one adsorbed Au atom on the bare (100) surface of MgO was studied in r2SCAN+rVV10 (remark: this method missed its lab check on metal adatoms), where its adatom adsorption energy, E_ads = E(slab+atom) − E(slab) − E(atom) equals -1.343 eV.
Within HSE06//r2SCAN+rVV10, the reaction O(surface) + 2 HF(g) → 2 F(surface) + H2O(g) on fluorinated anatase-phase TiO2(101) with 5.2 and 5.2 nm⁻² of terminal and bridging F respectively, after replacing 0.9 nm⁻² O by 2 F each (1.16 nm² supercell) (remark: not checked against measurements; a rebuilt layer, which a real surface needn't reach) is found to have a mean ΔE_rxn from zero up to this coverage of -0.19 eV.
Within r2SCAN+rVV10, ZnO, layered hexagonal, buckling suppressed by constraint, Ca dopant on 25% of cation sites (+2% biaxial strain relative to the wurtzite phase's (0001) plane, one Zn36Ca12O48 SQS cell) is found to have a cell volume normalized per cation site of 24.11 Å3, an axial ratio c/a of 1.370 and a σ_in-plane, mean (+ tensile, − compressive) of -7.2 GPa.
Ga at the Σ13 (510)[001] STGB in bcc Mo (one solute per 0.76 nm² of boundary area) was studied in DFT-PBEsol (remark: only its sign in r2SCAN was checked against measurements), where its Rice-Wang change in work of separation per solute atom, solute at its most stable site on either fracture surface (negative if embrittling) equals -1.18 eV.
cobalt aluminide (CoAl) (Pm-3m, #221) (compression ∥ [100], all other σ_ij = 0) was studied in DFT-r2SCAN (remark: not checked against measurements; run without spin, though a magnetic state lies lower at the highest stress; approximate; only a few wavevectors were tested), where its elastic-instability-limited theoretical strength (true stress) equals 29.0 GPa and its nominal compressive strain at the onset of instability equals 7.4 %.
Within RPBE//rev-vdW-DF2, Ru(acac)2(CO)2(ads) → Ru(CH3C(O)CHC(CH2)O)(acac)(CO)2(ads) + H(ads) on O-precovered Ru(0001) (7.5 O/nm²) (1.59 nm² cell, acac: acetylacetonate) (remark: any barrier to entering the layer is left out) is found to have a transition-state energy referenced to the vapor-phase reactant of 1.94 eV.
Within HSE06-D3(BJ)//r2SCAN+rVV10, the reaction Al(C2H5)* + F* + Zn(C2H5)2(g) → Al(C2H5)2* + ZnF(C2H5)(g) at a top Al atom (originally bonded to 6 F) on α-AlF3(01-12) at the hexacoordinated surface site (1.92 nm² supercell) (remark: not checked against measurements; a state may be metastable) is found to have a reaction energy of the ligand's uptake of 2.06 eV.
An O atom (of a hydroxyl; neighbours In at 2.16 Å (which has 6 O), In at 2.30 Å (5 O), In at 2.37 Å (6 O); H at 0.979 Å; 0.98 Å from the defect) at interstitial H (charge +1; as a hydroxyl; nearest metals In at 2.5 Å, In at 2.5 Å, In at 2.6 Å, In at 3.1 Å and Ga at 3.3 Å) in In-Ga-Zn oxide (amorphous, 3:2:1 metal atomic ratio) (broadening of 1 eV, energy axis shifted so the ZnO peak matches experiment) was studied in LAK with a full core hole on r2SCAN geometries (remark: such values missed their lab check; a learned potential made the glass), where its O K-edge XANES onset energy at σ = 0.25 Mb equals 533.30 eV, its centre of gravity of the oxygen K-edge X-ray absorption spectrum over 528–548 eV equals 539.23 eV, its energy of the 1st of 2 peaks in the oxygen K-edge X-ray absorption spectrum equals 535.9 eV and its energy of the 2nd of 2 peaks in the O K-edge XANES equals 539.6 eV.
the nitrogen vacancy with an added fluorine atom near the interface of Si3N4 deposited on the polar faces of Al0.25Ga0.75N (in the Al0.25Ga0.75N layer, 3.9 Å from its metal-polar (0001) boundary with Si3N4 (interface 1)) was studied in HISS (remark: one site in one model; shallow levels aren't counted), where its most stable defect charge state with the Fermi energy at the valence-band maximum of Al0.25Ga0.75N equals 2 e and its charge state with the lowest formation energy for E_F at the CBM of Al0.25Ga0.75N equals 0.00 e.
Within HSE06-D3(BJ)//r2SCAN+rVV10, the etch step (*Ge)SiH2F → *GeF + SiH2(g) (SiH2 leaving) on (111) surface of germanium with every outermost atom terminated by a single hydrogen atom (cell area 1.25 nm²) (remark: its k-points omit Γ, so the gap may be too wide) is found to have a computed HOMO–LUMO gap of the thin slab before the step, including surface states of 1.82 eV, a slab HOMO energy vs. vacuum before the reaction step of -4.97 eV and an energy of the lowest unoccupied state of the initial slab, referenced to vacuum of -3.15 eV.
Within optB86b-vdW on r2SCAN geometries, Ga migration by the vacancy mechanism in TiSi2 (Cmcm) (on Si's site, paired with a vacancy of Si, axes a < c < b) (remark: not checked against measurements; activation energies built on it missed their lab check) is found to have a migration energy along [100] of 0.63 eV, an upper bound on E_m for in-plane migration in (010) of 0.64 eV, an upper bound on the migration barrier for three-dimensional diffusion of 1.78 eV and a peak energy of the highest impurity–vacancy exchange step, measured from the most strongly bound impurity–vacancy pair of 0.38 eV.
Within DD-PBE0 on HSE06 geometries, Ge on Y's site next to N on O's site in cubic Y2O3 (Ia-3) (charge +1, spin 1/2, on the Y site with 6 O at a mean 2.28 Å, about C1 symmetry, nucleus: O with 4 Y at 2.25 to 2.32 Å, 3.12 Å from the atom with the most spin) is found to have a ¹⁷O Fermi contact term of -1.74 MHz, an anisotropic part b of the ¹⁷O hyperfine interaction (A∥ = a_iso + 2b) of -1.67 MHz, a ¹⁷O quadrupole coupling constant of -0.93 MHz and a local spin population from Voronoi analysis of 0.008 electrons.
Ni single adatom on one-layer WSe2, 3% biaxial stretch was studied in rev-vdW-DF2 (remark: the same calculation in r2SCAN+rVV10 missed its lab check on barriers; the adatom is metastable, as it's lower once it enters or rearranges the surface), where its hopping barrier along the easiest diffusion direction equals 0.893 eV.
H2O2* → 2 OH* on O-precovered Rh(111) (11.9 O/nm²) (supercell area of 1.01 nm²) was studied in r2SCAN+rVV10//rev-vdW-DF2 (remark: the same calculation in rev-vdW-DF2 missed its lab check on clean surfaces' barriers; the energy of spin polarization is rev-vdW-DF2's; the slab's lower magnetic state isn't used; the clean surface's value is doubtful), where its ΔE_a,app (covered − clean), with gas-phase reference states equals 0.45 eV.
Within r2SCAN+rVV10 on rescaled r2SCAN geometries, one P atom captured by the C monovacancy in tungsten carbide (WC) (P-6m2, #187) (remark: not checked against measurements; the small cell strains the interstitial, raising its energy) is found to have a log10 of the vacancy concentration per host atom required to trap 50% of the P at 100 °C of -101.4, a log10 of the vacancy concentration per host atom required to trap 50% of the P at 400 °C of -56.0 and a log10 of the vacancy concentration per host atom required to trap 50% of the P at 800 °C of -34.9.
The band of the S-H stretch of weakly hydrogen-bonded SH2 bonded to Zn (the lower in wavenumber of 2 such; one mode per cell) at the reacting site before the step S-H* + MoO2Cl2 → S-MoO2Cl* + HCl on (110) face of zinc-blende ZnS covered with one H2S per outermost zinc atom, with one in three molecules dissociated into SH and H (1.2 nm² surface cell) was studied in DFT-PBEsol (remark: not checked against measurements; rough, from few k-points), where its IR band intensity per simulation cell (sum over both field directions parallel to the surface) equals 5000 km/mol.
The 12 Zn atoms in In-Ga-Zn oxide (amorphous, 4:1:1 metal atomic ratio) (quenched sample no. 7, free of defects) was studied in LAK on r2SCAN geometries (remark: such values missed their lab check; a learned potential made the glass), where its average absolute nuclear quadrupole coupling constant C_Q of ⁶⁷Zn across all sites equals 22.3 MHz, its average absolute nuclear quadrupole coupling constant (C_Q) of ⁶⁷Zn for the 8 sites with 4-fold oxygen coordination equals 21.7 MHz and its average absolute nuclear quadrupole coupling constant (C_Q) of ⁶⁷Zn for the 3 sites with 5-fold oxygen coordination equals 15.6 MHz.
A Cl atom (bonded to Ta; Cl-Ta 2.32 Å) of intact adsorbed TaCl5 on bare (-111) surface of monoclinic HfO2 (coverage = 0.76/nm2) was studied in r2SCAN+rVV10, where its height h above the top non-H atom of the adsorbate-free slab equals 4.1 Å.
Within ωB97M-V//r2SCAN+rVV10, the reaction AlCH3(g) + H* → AlH(CH3)* (insertion in a surface bond) at a surface C atom at a step's edge on H-covered 4H-SiC(0001) with bilayer steps (2.62 nm² cell) (remark: not checked against measurements) is found to have an adsorption energy before reaction (negative if bound) of -0.28 eV and a reaction energy relative to the separated reactants of -1.27 eV.
Within transition-state theory with Eckart tunneling on CCSD(T)//ωB97X-D3(BJ), the gas-phase reaction of RhH(CO)3 with PH3 giving the oxidative-addition product RhH2(PH2)(CO)3 (remark: the same calculation in ωB97M-V missed its lab check on rates; may be far slower at low pressure; its basis overbinds saddles with such heavy atoms, so the barrier is probably too low) is found to have a log₁₀ of the rate coefficient in cm³ molecule⁻¹ s⁻¹ at 100 °C in the high-pressure limit of -14.0, a log₁₀ of the rate coefficient in cm³ molecule⁻¹ s⁻¹ at 200 °C in the high-pressure limit of -13.9, a log₁₀ of the rate coefficient in cm³ molecule⁻¹ s⁻¹ at 300 °C in the high-pressure limit of -13.8 and a log₁₀ of the rate coefficient in cm³ molecule⁻¹ s⁻¹ at 400 °C in the high-pressure limit of -13.7.
Within PW6B95-D3(BJ)//ωB97X-D3(BJ), the gas-phase reaction SiH2(CH3)(N(CH3)2) + SiH4 → SiH3N(CH3)2 + SiH3CH3 (remark: not checked against measurements) is found to have an enthalpy of reaction at 298 K of 5.5 kJ mol⁻¹.
Within G0W0@ωB97X-D3(BJ)//ωB97X-D3(BJ), gaseous Si(nBu)F2 (name: butyldifluorosilicon) (remark: not checked against measurements) is found to have a binding energy of occupied level 1 counted down from the HOMO, degenerate levels counted once of 8.8 eV, a binding energy of occupied level 2 counted down from the HOMO, degenerate levels counted once of 11.8 eV, a binding energy of occupied level 3 counted down from the HOMO, degenerate levels counted once of 12.3 eV, a binding energy of occupied level 4 counted down from the HOMO, degenerate levels counted once of 12.3 eV, a binding energy of occupied level 5 counted down from the HOMO, degenerate levels counted once of 12.5 eV and a binding energy of occupied level 6 counted down from the HOMO, degenerate levels counted once of 12.7 eV.
A gold atom occupying a gallium lattice site in wurtzite gallium(III) nitride (P63mc, #186) (charge 0, spin 1, about Cs symmetry, nucleus: Ga with 4 N at 1.93 to 1.96 Å, 3.12 Å from the atom with the most spin, mean of 2 alike) was studied in DFT-HSE06 (remark: the ground state is unsure; rough, as it's sensitive to the k-mesh; the isotropic part lacks core polarization), where its ⁶⁹Ga A-tensor eigenvalue of least magnitude equals -5.87 MHz, its gallium-69 hyperfine parameter along the principal axis of second-strongest coupling equals -9.18 MHz and its principal value of A(⁶⁹Ga) with the greatest magnitude equals -9.71 MHz.
Within LAK on r2SCAN geometries, GaAlAs2 (space group P-4m2) with 12.5% of the Al atoms replaced by Zn (1.4×10²¹ cm⁻³) (long-range-ordered alloy, regularly spaced neutral dopants, constrained to the pristine r2SCAN cell, no SO coupling) (remark: the same calculation in HSE06 missed its lab check) is found to have a computed doped-minus-undoped band gap difference using the host-like band edges of -0.100 eV.
Within r2SCAN ΔSCF on r2SCAN+rVV10 geometries, an I atom (bonded to Hf; accepting an H bond from N; one of 4 alike) of intact adsorbed HfI4 on NH-terminated TiN(111) (1 ML of NH on the sites of the next N layer) (coverage = 1.08/nm2) (remark: not checked against measurements; an idealized termination) is found to have a ΔBE(I 3d5/2) vs. I bonded to Hf in HfI4(g) (adsorbate-free surface work function Φ added) of -5.27 eV, an I 3d5/2 BE shift, initial-state part (adsorbate-free surface WF added, reference: I bonded to Hf in gas-phase HfI4) of -3.59 eV and an I 3d5/2 BE shift due to final-state effects, referenced to I bound to Hf in HfI4 vapor (WF of the adsorbate-free surface added to the BE) of -1.68 eV.
Within r2SCAN+rVV10, a parallel-plate capacitor of wurtzite-type Al0.67Sc0.33N(0001) with both Pd(001) plates grounded (8 cation monolayers, ordered supercell with zigzag chains of the less abundant cation, fcc Pd strained to match the film in-plane, atomically abrupt single-domain model, interface at the tail of P) (remark: not checked against measurements; the electrode is strained by up to 6.7%; an electrode reconstructed) is found to have a Sc(film)–Pd(electrode) contacts per unit interface area of 13.3 per nm², a minimum d(Sc–Pd) across the interface (film Sc, electrode Pd) of 2.72 Å and an average Sc(film)–Pd(electrode) contact distance of 3.17 Å.
gaseous GaH2(OtBu) (name: (tert-butoxo)dihydridogallium) was studied in binary-encounter-Bethe (BEB) theory on Hartree-Fock orbitals with an ωB97M-V threshold (remark: this method missed its lab check), where its maximum total electron-impact ionization cross section equals 15.5 Å².
aqueous [Cr(C2H4O7P2)(H2O)4]⁻ (octahedral, quartet, ligand bound by 2 phosphoryl O, protonated at alcohol O; ligand, in any protonation state: 1-hydroxyethane-1,1-diphosphonate) was studied in ωB97M-V/SMD//B3LYP-D4 with 12 explicit outer waters, where its total IAO charge on the outer water molecules equals -0.12 e.
Within DFT-r2SCAN, a Zn atom (with a share of the trapped electrons; neighbours O at 1.92 and 2.07 Å; nearest metal Zn at 2.42 Å; 2.49 Å from the defect) at interstitial H (charge -1; as a hydroxyl; nearest metals Zn at 2.5 Å, Zn at 2.5 Å, Zn at 2.6 Å, Zn at 2.6 Å and Zn at 2.9 Å) in amorphous oxide of Ga and Zn in the atomic ratio 1:5 (remark: not checked against measurements; a learned potential made the glass; it may ionize in a larger cell; metals trap two of the electrons, and in HSE06 such forms are almost never as stable as charge +1; includes a lasting rearrangement of the glass; without the cell's charged background, about 0.2 eV higher per unit of positive charge; with the core hole its sign may differ) is found to have an initial-state chemical shift of the Zn 1s binding energy from its mean in the defect-free film of 0.82 eV and an initial-state contribution to the Zn 1s binding energy shift, referenced to the same atom with no defect present of 0.66 eV.
The adsorbed product of the step O-Ta(NMe2)4* + O3 → O-Ta(NMe2)3(NMeCH2-OOOH)* (earlier: Ta(NMe2)5 binds at O-H and loses NMe2 as HNMe2) on hydroxylated α-cristobalite SiO2(101) (single silanols, 4.9 OH/nm²) (coverage = 0.61/nm2) was studied in r2SCAN on r2SCAN+rVV10 geometries (remark: the product may have lower forms), where its ΔE_vac (adsorbate-covered minus adsorbate-free surface) equals -0.73 eV.
Within r2SCAN molecular dynamics, the recoil ejection of Br from the surface of (110) surface of aluminum, initially bare, with 2.2 bromine atoms added per square nanometer (kick along the outward normal to the Br atom, which has 1 Br-Al bond to the surface and is outermost, 0.90 nm² cell at 0 K, one trajectory after a recoil of 3.346 eV, the departing fragment being the kicked atoms with any ligands that hung on them, less any that have broken away) is found to have an E_⊥ of the departing fragment at 21.57 fs of 2.54 eV, an E_⊥ of the departing fragment at 40.65 fs of 1.72 eV, an E_⊥ of the departing fragment at 71.81 fs of 0.69 eV, an E_⊥ of the departing fragment at 124.84 fs of 0.87 eV, an E_⊥ of the departing fragment at 156 fs of 0.75 eV and an E_⊥ of the departing fragment at 239.95 fs of 0.47 eV.
Within r2SCAN on HSE06 geometries, Cu on Zn's site next to S on O's site in wurtzite ZnO (P63mc) (charge 0, spin 1/2, about Cs symmetry, nucleus: O with 4 Zn at 1.97 to 1.98 Å, 5.4 Å from the atom with the most spin) (remark: in a test radical the isotropic part was over 25% off the all-electron value) is found to have a ¹⁷O Fermi contact term of -5.58 MHz and an anisotropic part b of the ¹⁷O hyperfine interaction (A∥ = a_iso + 2b) of -1.98 MHz.